- GdMnSi (No. 129): PBEsol+DMFT largest local d moment surviving at long times in the paramagnet 1.931 μB, max. instantaneous d moment 2.616 μB
- ScZnRhO4 (No. 74), lead-for-rhodium substitution (Pb(Rh)), 1 in 4: DD-RSH-CAM theoretical largest energy gap near the Fermi level 1.111 eV, theoretical E_LUMO − E_HOMO 1.111 eV, net spin magnetisation per cell 1 μB, maximum local spin moment 0.198 μB
- VPd5Cu4 (P4/mmm), (110) surface, 8.5 Å film: EV93 net magnetic moment μ 0.2 Bohr magnetons per atom
- LaScRhSi2 (I-4m2), neutral Rh vacancy, 25-atom cell, from the pure elements: AM05 (remark: doubtful: it includes the strain energy of another functional's geometry) formation energy 2.7 eV
- Er2Si2O7 (C2/m): PBEsol+SOC net magnetic moment μ 0.5 Bohr magnetons per atom
- B2 ruthenium aluminide (No. 221): r²SCAN+SOC DOS within ~0.4 eV of E_F 0.733 states/eV per atom
- La3GaC (No. 12): r²SCAN a-axis lattice constant 15.67 Å, b 3.809 Å, unit-cell parameter c 8.908 Å, density 6.238 g/cm^3, average distance from each atom to its closest neighbor 2.652 Å, conventional unit cell angle β 93.61 °
- FeCo4Pt5 (Pmmm), (110) surface, 8.6 Å film: PBEsol net magnetic moment μ 1.2 Bohr magnetons per atom
- In6GaAs6Sb (No. 1), neutral indium interstitial (In(i)), 28-atom cell: HSE06 theoretical largest energy gap near the Fermi level 0.538 eV, theoretical E_LUMO − E_HOMO 0.000 eV
- ScVO3 (No. 148), (10-11) facet, 8.5 Å film: HSE06 maximum local spin moment 1.645 μB
- Sc3Ge4 (Cmcm), neutral Ge vacancy (next to 3 Ge and 6 Sc), 42-atom cell, Sc-rich: LDA (remark: doubtful: it includes the strain energy of another functional's geometry) formation energy 0.5 eV
- Na3BaCa2Sb2Bi (No. 38): HSE06 theoretical VBM–CBM gap 1.3 eV
- MgZnO2 (No. 129), (100) facet, 6.0 Å film: HSE06 theoretical VBM–CBM gap 2.4 eV; vs measured: Mg0.5Zn0.5O (alloy): band gap = 4.5 eV (film)
- Sc4BiAs2 (No. 11), tin-for-bismuth substitution (Sn(Bi)), 1 in 4: r²SCAN DOS within ~0.4 eV of E_F 0.585 states/eV per atom
- Bi3TaO7 (C2221), Ti substituting for Ta, 1 in 4: r²SCAN energy of substitution 1.5 eV
- ScTi5Co6 (Immm): r²SCAN+rVV10 net magnetic moment μ 0.4 Bohr magnetons per atom